DFT results

Task: estimate the DFT (r2SCAN) result for orthorhombic Cu3B6O12·H2O (space group Fdd2).
Answer: formation energy -1.9 eV/atom

Q: What does DFT (r2SCAN) give for tetragonal Ca2Ni4SnGe3 (space group P-4m2)?
A: The formation energy is -0.5 eV/atom.

Q: What does DFT (r2SCAN) give for tetragonal BaAu4In2 (space group I4/mmm)?
A: The formation energy is -0.5 eV/atom.

Q: What does DFT (r2SCAN) give for hexagonal Ag3In (space group P63/mmc)?
A: The formation energy is -0.1 eV/atom.

Q: What does DFT (r2SCAN) give for tetragonal Hf3TiPd12 (space group P4/mmm)?
A: The formation energy is -0.8 eV/atom.

Q: What does DFT (r2SCAN) give for cubic LiNbOsGe (space group F-43m)?
A: The formation energy is -0.4 eV/atom.

Q: What does DFT (r2SCAN) give for hexagonal Sc3GaO (space group P63/mmc)?
A: The formation energy is -1.6 eV/atom.

Q: What does r2SCAN+rVV10 give for trigonal KTlMgBr6 (space group P-31c)?
A: The formation energy is -1.3 eV/atom.

Task: estimate the DFT (r2SCAN) result for cubic BaNp2N4 (space group Fd-3m).
Answer: formation energy -1.4 eV/atom

Q: What does r2SCAN+rVV10 give for monoclinic Y4GeSb2Te (space group P2/m)?
A: The formation energy is -1.4 eV/atom.

Task: estimate the DFT (r2SCAN) result for monoclinic Mg4GeS6 (space group Cc).
Answer: formation energy -1.3 eV/atom

Task: estimate the DFT (r2SCAN) result for tetragonal CaLaMgAg (space group P4mm).
Answer: formation energy -0.2 eV/atom

Q: What does r2SCAN+rVV10 give for tetragonal ZrInSb (space group P4/nmm)?
A: The formation energy is -0.5 eV/atom.

Task: estimate the r2SCAN+U result for monoclinic Ca2FePdO6 (space group P21/c).
Answer: formation energy -2.0 eV/atom

Task: estimate the DFT (r2SCAN) result for orthorhombic Sr3Au4Ge4 (space group Immm).
Answer: formation energy -0.6 eV/atom

Q: What does DFT (r2SCAN) give for KTlF4 (space group P31)?
A: The formation energy is -2.4 eV/atom.

Q: What does r2SCAN+rVV10 give for monoclinic C4H9CuNO3 (space group P21/c)?
A: The formation energy is -0.4 eV/atom.

Task: estimate the DFT (r2SCAN) result for hexagonal Ba6Sn2Ge (space group P-62m).
Answer: formation energy -0.7 eV/atom

Task: estimate the r2SCAN+U result for hexagonal BaCu(CO3)F2 (space group P63/m).
Answer: formation energy -2.4 eV/atom

Task: estimate the r2SCAN+U result for MgZnV4O10 (space group Amm2).
Answer: formation energy -2.4 eV/atom

Q: What does r2SCAN+rVV10 give for monoclinic Hg2P2Se6 (space group C2/c)?
A: The formation energy is -0.2 eV/atom.

Q: What does r2SCAN+rVV10 give for AlSnS2 (space group P3m1)?
A: The formation energy is -0.8 eV/atom.

Q: What does DFT (r2SCAN) give for tetragonal Sr2Ag2Au4Al (space group I4/mmm)?
A: The formation energy is -0.5 eV/atom.

Q: What does DFT (r2SCAN) give for tetragonal PtCu4Au3 (space group I4/mmm)?
A: The formation energy is -0.1 eV/atom.

Task: estimate the DFT (r2SCAN) result for Ta5Ge (space group Cmmm).
Answer: formation energy -0.1 eV/atom

Task: estimate the DFT (r2SCAN) result for rhombohedral TaNb3(PO4)6 (space group R3).
Answer: formation energy -2.6 eV/atom

Q: What does DFT (r2SCAN) give for tetragonal Ti5NbNi4 (space group P4/mmm)?
A: The formation energy is -0.3 eV/atom.

Task: estimate the DFT (r2SCAN) result for orthorhombic Ba8Pd3Au2 (space group Cmmm).
Answer: formation energy -0.5 eV/atom

Q: What does DFT (r2SCAN) give for EuNbO4 (space group I41/a)?
A: The formation energy is -3.2 eV/atom.

Task: estimate the DFT (r2SCAN) result for monoclinic MgAl6O10 (space group Cm).
Answer: formation energy -3.2 eV/atom

Task: estimate the DFT (r2SCAN) result for tetragonal BaAl2Si2 (space group I4/mmm).
Answer: formation energy -0.2 eV/atom

Task: estimate the DFT (r2SCAN) result for cubic MgCu4Sb (space group F-43m).
Answer: formation energy 0.0 eV/atom